Calculated properties

r²SCAN run on ordered Ba0.5Sr0.5O2 in #12 finished: E_f = -2.07 eV per atom